First-principles data

When CdBe3S4 [R3m] (at 0.5 GPa) is calculated with HSE12, the mean atomic volume is 17 Å^3/atom.

We ran LAK on MnPbPd2 [Fm-3m] (+1.2% isotropic strain within the (001) plane) and found that its mean atomic volume is 19 Å^3/atom.

We ran DFT-HSE06 on AgMgO6Se2 [C2/m] (+2.4% [100] uniaxial strain, lateral dimensions fixed) and found that its computed VBM–CBM gap is 0.0 eV.

When Cu4Zn2Si2Se5S3 [P1] is calculated with r2SCAN+rVV10+SOC, the hole conductivity effective mass (directional harmonic mean) is 0.566 m₀.

We ran DFT-HSE06 on Al2BaO7Sb2 [R32] and found that its computed direct band gap is 4.742 eV.

When WReS3Te [P3m1] is calculated with optB88-vdW, the electronic DOS in a window of about ±0.2 eV centered on the Fermi energy is 0.403 states/eV per atom.

When Li3S4Sb [P-43m] is calculated with DFT-HSE06, the mean atomic volume is 22 Å^3/atom.

When Ni5Zr [Cmmm] (-0.8% uniaxial deformation along [010]) is calculated with PET-OMAD-S (machine-learned potential), the energy difference ΔE with respect to the unstrained lattice is 0.341 meV atom⁻¹ and the applied uniaxial stress (σ > 0 for tension) is -1.162 GPa.

We ran DFT-r2SCAN on Al8Cu2RhTi [P422] and found that its lattice parameter along the a axis is 6.196 angstrom, its c lattice constant is 4.834 angstrom, its crystal density is 4.418 g/cc and its mean nearest-neighbour distance is 2.499 angstrom.

We ran OFR2 on L12 MnPt3 [Pm-3m] (+2% biaxial strain in the (111) plane) and found that its net spin moment is 1.1 μB/atom. Experiment gives unstrained MnPt3 (Cu3Au type, Pm-3m) a saturation moment per atom of 1.01 μB (0 K, ordered state).

We ran DFT-PBEsol on ScAgSeTe [R-3m] (at 1 GPa) (remark: doubtful) and found that its orientationally averaged electronic relative permittivity εr,∞ is 13.95 and its directionally averaged long-wavelength refractive index is 3.735.

We ran DFT-HSE06 on AcLuTe3 [Cmcm] and found that its mean atomic volume is 34 Å^3/atom.

We ran WC on Mg2CdTe3 [Cmc21] and found that its ΔHf is -0.7 eV atom⁻¹.

When Co3Pt [Pm-3m] is calculated with r2SCAN+rVV10, the computed VBM–CBM gap is 0.0 eV.

When HfMoZn4 [F-43m] is calculated with DFT-r2SCAN, the ΔHf is -0.2 eV atom⁻¹.

When C2O4Sn [C2/c] is calculated with DFT (LDA), the ΔHf is -1.3 eV atom⁻¹.

We ran DFT-r2SCAN on MgBi2HfO6 [R3] and found that its static dielectric constant is 36.

We ran DFT-r2SCAN on AgAu3 [Cmmm] and found that its mean atomic volume is 17 Å^3/atom.

When ordered Sc0.2Al0.8N [I4/m] is calculated with DFT-PBEsol, the ΔHf is -1.4 eV atom⁻¹.

We ran DFT-r2SCAN on CSi7 [Pm] and found that its computed VBM–CBM gap is 0.0 eV.

When ordered Na0.5Li1.5Se [P-4m2] is calculated with DFT-PBEsol, the computed direct band gap is 2.827 eV.

When Ir3Mg [Cmmm] (on the lattice of Ir3Zn) is calculated with LDA (VWN), the electronic DOS in a window of about ±0.2 eV centered on the Fermi energy is 0.753 states/eV per atom and the average Fermi velocity is 5.107 10⁵ m/s.

We ran DFT-r2SCAN on AlAs2In3Sb2 [Pmm2] (+3% uniaxial deformation along [010]) and found that its energy difference ΔE with respect to the unstrained lattice is 6.041 meV atom⁻¹ and its applied uniaxial stress (σ > 0 for tension) is 2.111 GPa.

We ran DFT-HSE06 on GaMgNi [I4mm] and found that its C13 is 56.07 GPa, its C33 is 109.8 GPa, its C44 is 72.64 GPa, its ν_VRH is 0.244, its speed of sound (longitudinal, polycrystalline) is 5.125 km s⁻¹ and its polycrystalline transverse sound velocity is 2.984 km s⁻¹.

We ran DFT-r2SCAN on Hf2S [P63/mmc] (+0.75% isotropic strain within the (0001) plane) and found that its mean atomic volume is 20 Å^3/atom.

We ran DFT-PBEsol on CsCuF5 [C2/m] (using the CsAgF5 cell parameters) (remark: doubtful) and found that its electronic DOS in a window of about ±0.2 eV centered on the Fermi energy is 0.636 states/eV per atom.

When Al3AsInSb3 [Pm] is calculated with PET-MAD-S 1.6 (machine-learned potential), the K0 is 52 GPa.

When K2NaInBr4 [P2/m] is calculated with DFT-r2SCAN, the min. optical phonon freq. at Γ (imag. as negative) is 34.23 1/cm.

When PtRh2Zn3Zr3 [P-62m] (using the Zr3PtNi2Zn3 cell parameters) is calculated with DFT-HSE06, the computed VBM–CBM gap is 0.0 eV.

We ran MS0 on ordered Ta0.5Nb0.5N [Fmmm] (remark: doubtful: the cell and its end members may not have kept one structure) and found that its energy of mixing ΔE_mix (reference states: NbN and TaN, both in space group Pm-3m) is -4.526 meV atom⁻¹.

We ran PBEsol+D3(BJ) on CGaLi [F-43m] and found that its hole conductivity effective mass (directional harmonic mean) is 0.275 m₀.

We ran PET-MAD-S 1.6 (machine-learned potential) on VTaGe4 [C2/m] (at 10 GPa) (remark: without LO-TO splitting) and found that its ω_max(Γ) is 295 1/cm.